LAK on r2SCAN geometries run on a-InGaO (In:Ga = 2:1), In atom (bonded to 6 O; to 5 O without the defect; 2.65 Å from the defect) at interstitial H (charge -1; as a hydroxyl; nearest metals In at 2.5 Å, Ga at 2.6 Å, In at 2.6 Å, In at 2.7 Å and In at 3.3 Å) (remark: such values missed their lab check, which had only other elements; a learned potential made the glass; metals trap two of the electrons, and in HSE06 such forms are almost never as stable as charge +1) finished: ¹¹⁵In C_Q = -165 MHz
r2SCAN run on a-InZnO (In:Zn = 2:1), In atom (bonded to 5 O; 3.84 Å from the defect) at an O vacancy holding one H (charge -1; as H on metal; the missing O was bonded to 3 In; nearest metals In at 1.8 Å, In at 2.0 Å, In at 3.0 Å, In at 3.5 Å and Zn at 3.5 Å) (remark: such values missed their lab check, which had only other elements; a learned potential made the glass; it may ionize in a larger cell; metals trap two of the electrons, and in HSE06 such forms are almost never as stable as charge +1; includes a lasting rearrangement of the glass) finished: ¹¹⁵In C_Q = 83 MHz, electric field gradient asymmetry parameter = 0.86
LAK on r2SCAN geometries run on a-InGaZnO (In:Ga:Zn = 4:1:1), In atom (bonded to 4 O and 1 H; to 5 O without the defect; 2.14 Å from the defect) at an O vacancy holding two H (charge +2; as one H on metal and a hydroxyl; the missing O was bonded to 3 In; nearest metals In at 2.1 Å, In at 2.1 Å, In at 2.2 Å, In at 3.0 Å and In at 3.5 Å) (remark: such values missed their lab check, which had only other elements; a learned potential made the glass; the structure isn't a minimum in HSE06) finished: ¹¹⁵In C_Q = 400 MHz
r2SCAN run on a-InGaZnO (In:Ga:Zn = 5:1:3), In atom (bonded to 6 O; 3.48 Å from the defect) at an O vacancy (charge +2; the missing O was bonded to 2 In and 2 Zn; nearest metals Zn at 2.4 Å, In at 2.6 Å, Zn at 2.6 Å, In at 2.7 Å and In at 3.3 Å) (remark: such values missed their lab check, which had only other elements; a learned potential made the glass; includes a lasting rearrangement of the glass) finished: ¹¹⁵In C_Q = -184 MHz, electric field gradient asymmetry parameter = 0.40
HSE06 on r2SCAN geometries run on amorphous In-Ga-Zn oxide (In:Ga:Zn = 10:1:1), In atom (bonded to 5 O at 2.04 to 2.19 Å), defect-free, quenched sample 7 (remark: such values missed their lab check, which had only other elements; a learned potential made the glass) finished: ¹¹⁵In C_Q = 298 MHz
HSE06 on r2SCAN geometries run on glassy In2O3, In atom (bonded to 6 O at 2.09 to 2.37 Å) (the higher in coupling of 2 such), quenched, defect-free, sample ID 7 (remark: such values missed their lab check, which had only other elements; a learned potential made the glass) finished: ¹¹⁵In C_Q = -236 MHz
r2SCAN run on amorphous In-Ga-Zn oxide (In:Ga:Zn = 1:4:1), In atom (bonded to 4 O at 2.04 to 2.14 Å), defect-free, quenched sample 8 (remark: such values missed their lab check, which had only other elements; a learned potential made the glass) finished: ¹¹⁵In C_Q = -208 MHz, electric field gradient asymmetry parameter = 0.85
HSE06 on r2SCAN geometries run on a-InGaZnO (In:Ga:Zn = 3:1:1), In atom (bonded to 6 O at 2.09 to 2.34 Å), quenched, defect-free, sample ID 6 (remark: such values missed their lab check, which had only other elements; a learned potential made the glass; the sign means little, as η is near 1) finished: ¹¹⁵In C_Q = 175 MHz
r2SCAN run on a-InZnO (In:Zn = 1:3), In atom (neighbours O at 2.11, 2.12, 2.13, 2.17 and 2.23 Å; nearest metal In at 3.15 Å; 3.25 Å from the defect) at interstitial H (charge +1; as a hydroxyl; nearest metals Zn at 2.3 Å, Zn at 2.4 Å, In at 2.7 Å, Zn at 2.9 Å and Zn at 3.2 Å) (remark: such values missed their lab check, which had only other elements; a learned potential made the glass; includes a lasting rearrangement of the glass) finished: ¹¹⁵In C_Q = 202 MHz, electric field gradient asymmetry parameter = 0.42
HSE06 on r2SCAN geometries run on amorphous In-Ga-Zn oxide (In:Ga:Zn = 5:1:6), In atom (bonded to 4 O; to 5 O without the defect; 2.33 Å from the defect) at an O vacancy with one H 3.2 Å away (charge -1; as H on metal; the missing O was bonded to 1 In, 1 Ga and 1 Zn; the metals nearest to the vacant site are In at 1.7 Å, In at 2.0 Å, In at 2.3 Å, Zn at 2.3 Å and Zn at 3.7 Å) (remark: such values missed their lab check, which had only other elements; a learned potential made the glass; the structure isn't a minimum in HSE06; metals trap two of the electrons, and in HSE06 such forms are almost never as stable as charge +1) finished: ¹¹⁵In C_Q = 229 MHz
LAK on r2SCAN geometries run on a-InZnO (In:Zn = 5:1), In atom (with a share of the trapped electrons; neighbours O at 2.04, 2.13, 2.16 and 2.38 Å; nearest metal In at 2.83 Å; 2.45 Å from the defect) at interstitial H (charge -1; as a hydroxyl; nearest metals In at 2.4 Å, Zn at 2.5 Å, In at 2.7 Å, In at 2.9 Å and In at 2.9 Å) (remark: such values missed their lab check, which had only other elements; a learned potential made the glass; it may ionize in a larger cell; metals trap two of the electrons, and in HSE06 such forms are almost never as stable as charge +1; the sign means little, as η is near 1) finished: ¹¹⁵In C_Q = 194 MHz, electric field gradient asymmetry parameter = 0.94
HSE06 on r2SCAN geometries run on amorphous In-Ga-Zn oxide (In:Ga:Zn = 2:1:3), In atom (bonded to 5 O; to 6 O without the defect; 2.36 Å from the defect) at an O vacancy holding one H (charge -1; as H on metal; the missing O was bonded to 2 In and 2 Zn; nearest metals Zn at 1.8 Å, Zn at 1.9 Å, In at 2.4 Å, In at 3.1 Å and Zn at 3.5 Å) (remark: such values missed their lab check, which had only other elements; a learned potential made the glass; the structure isn't a minimum in HSE06; it may ionize in a larger cell; metals trap two of the electrons, and in HSE06 such forms are almost never as stable as charge +1; the sign means little, as η is near 1) finished: ¹¹⁵In C_Q = -210 MHz
r2SCAN run on amorphous In-Zn oxide (In:Zn = 1:2), In atom (bonded to 6 O; 3.74 Å from the defect) at an O vacancy holding one H (charge -1; as H on metal; the missing O was bonded to 2 In and 2 Zn; nearest metals Zn at 1.9 Å, In at 2.1 Å, In at 2.3 Å, Zn at 2.7 Å and Zn at 3.2 Å) (remark: such values missed their lab check, which had only other elements; a learned potential made the glass; it may ionize in a larger cell; metals trap two of the electrons, and in HSE06 such forms are almost never as stable as charge +1) finished: ¹¹⁵In C_Q = 230 MHz, electric field gradient asymmetry parameter = 0.63
LAK on r2SCAN geometries run on a-InGaZnO (In:Ga:Zn = 2:3:1), In atom (with a share of the trapped electrons; neighbours O at 2.31, 2.39, 2.41 and 2.45 Å; nearest metal Ga at 3.32 Å; 2.78 Å from the defect) at interstitial H (charge -1; as a hydroxyl; nearest metals Zn at 2.4 Å, Ga at 2.6 Å, In at 2.7 Å, In at 2.8 Å and Ga at 3.0 Å) (remark: such values missed their lab check, which had only other elements; a learned potential made the glass; it may ionize in a larger cell; metals trap two of the electrons, and in HSE06 such forms are almost never as stable as charge +1) finished: ¹¹⁵In C_Q = 139 MHz, electric field gradient asymmetry parameter = 0.63
HSE06 on r2SCAN geometries run on a-InGaZnO (In:Ga:Zn = 1:1:2), In atom (bonded to 6 O; 3.02 Å from the defect) at interstitial H (charge -1; as H on metal; nearest metals Zn at 1.8 Å, Zn at 1.8 Å, Zn at 2.5 Å, Zn at 2.7 Å and In at 3.0 Å) (remark: such values missed their lab check, which had only other elements; a learned potential made the glass; usually not the lowest form at this charge; the sign means little, as η is near 1) finished: ¹¹⁵In C_Q = 166 MHz
r2SCAN run on a-InGaO (In:Ga = 3:1), In atom (neighbours O at 2.09, 2.10, 2.11, 2.14, 2.19 and 2.63 Å; nearest metal In at 3.22 Å; 3.15 Å from the defect) at interstitial H (charge +1; as a hydroxyl; nearest metals Ga at 2.5 Å, In at 2.5 Å, In at 2.6 Å, In at 2.6 Å and In at 3.1 Å) (remark: such values missed their lab check, which had only other elements; a learned potential made the glass) finished: ¹¹⁵In C_Q = 174 MHz, electric field gradient asymmetry parameter = 0.23
HSE06 on r2SCAN geometries run on InGaZnO4 (amorphous, quench rate = 3 K/ps), In atom (bonded to 6 O; 3.19 Å from the defect) at an O vacancy with one H 2.4 Å away (charge -1; as H on metal; the missing O was bonded to 2 Ga and 1 Zn; the metals nearest to the vacant site are Zn at 1.4 Å, Ga at 1.4 Å, Ga at 2.0 Å, Zn at 3.4 Å and Zn at 3.7 Å) (remark: such values missed their lab check, which had only other elements; a learned potential made the glass; it may ionize in a larger cell; metals trap two of the electrons, and in HSE06 such forms are almost never as stable as charge +1) finished: ¹¹⁵In C_Q = -134 MHz
LAK on r2SCAN geometries run on a-InGaO (In:Ga = 1:1), In atom (bonded to 5 O; 3.67 Å from the defect) at an O vacancy holding one H (charge +1; as H on metal; the missing O was bonded to 2 In and 1 Ga; nearest metals Ga at 1.7 Å, In at 2.2 Å, In at 2.3 Å, In at 3.6 Å and In at 3.7 Å) (remark: such values missed their lab check, which had only other elements; a learned potential made the glass) finished: ¹¹⁵In C_Q = -186 MHz
r2SCAN run on amorphous In-Ga-Zn oxide (In:Ga:Zn = 1:2:1), In atom (bonded to 6 O; 3.66 Å from the defect) at interstitial H (charge -1; as a hydroxyl; nearest metals Zn at 2.2 Å, Ga at 2.2 Å, In at 2.7 Å, Zn at 2.8 Å and Ga at 3.1 Å) (remark: such values missed their lab check, which had only other elements; a learned potential made the glass; metals trap two of the electrons, and in HSE06 such forms are almost never as stable as charge +1) finished: ¹¹⁵In C_Q = -109 MHz, electric field gradient asymmetry parameter = 0.41
LAK on r2SCAN geometries run on a-InGaO (In:Ga = 1:2), In atom (neighbours O at 2.06, 2.07 and 2.10 Å; H at 1.72 Å; nearest metal Ga at 2.89 Å; 1.72 Å from the defect) at interstitial H (charge -1; as H on metal; nearest metals In at 1.7 Å, In at 2.3 Å, Ga at 3.0 Å, In at 3.1 Å and Ga at 3.1 Å) (remark: such values missed their lab check, which had only other elements; a learned potential made the glass; usually not the lowest form at this charge) finished: ¹¹⁵In C_Q = 390 MHz, electric field gradient asymmetry parameter = 0.66
r2SCAN run on a-InGaZnO (In:Ga:Zn = 3:2:1), In atom (bonded to 6 O at 2.12 to 2.26 Å), quenched, defect-free, sample ID 4 (remark: such values missed their lab check, which had only other elements; a learned potential made the glass) finished: ¹¹⁵In C_Q = 198 MHz, electric field gradient asymmetry parameter = 0.69
HSE06 on r2SCAN geometries run on a-InZnO (In:Zn = 1:1), In atom (bonded to 6 O at 2.13 to 2.27 Å), quenched, defect-free, sample ID 6 (remark: such values missed their lab check, which had only other elements; a learned potential made the glass) finished: ¹¹⁵In C_Q = -85 MHz
r2SCAN run on amorphous In-Ga-Zn oxide (In:Ga:Zn = 2:1:1), In atom (bonded to 7 O; 3.67 Å from the defect) at interstitial H (charge -1; as H on metal; nearest metals In at 1.8 Å, In at 1.9 Å, Zn at 2.7 Å, Zn at 3.0 Å and In at 3.2 Å) (remark: such values missed their lab check, which had only other elements; a learned potential made the glass; usually not the lowest form at this charge) finished: ¹¹⁵In C_Q = 240 MHz, electric field gradient asymmetry parameter = 0.42
HSE06 on r2SCAN geometries run on a-InGaZnO (In:Ga:Zn = 2:1:2), In atom (bonded to 6 O at 2.06 to 2.44 Å), quenched, defect-free, sample ID 7 (remark: such values missed their lab check, which had only other elements; a learned potential made the glass) finished: ¹¹⁵In C_Q = 247 MHz